compound	space group	case	theory	remark	average defect scattering rate of 2 THz phonons from the force-constant difference alone [ns⁻¹]	average defect scattering rate of 3 THz phonons from the force-constant difference alone [ns⁻¹]	average defect scattering rate of 4 THz phonons from the force-constant difference alone [ns⁻¹]	average defect scattering rate of 6 THz phonons from the force-constant difference alone [ns⁻¹]	average defect scattering rate of 8 THz phonons from the force-constant difference alone [ns⁻¹]	average defect scattering rate of 12 THz phonons from the force-constant difference alone [ns⁻¹]
4H-silicon carbide	P63mc, No. 186	In-on-Si substitution, 4H polytype, Si(h) site, q = -1, no phonon-carrier scattering, defect concentration 1×10²⁰ cm⁻³	r²SCAN + T-matrix and Boltzmann transport	this method missed its lab check on dopants that give free carriers; the defect's scattering is probably a little low	0.034	0.19	0.78	11	90	41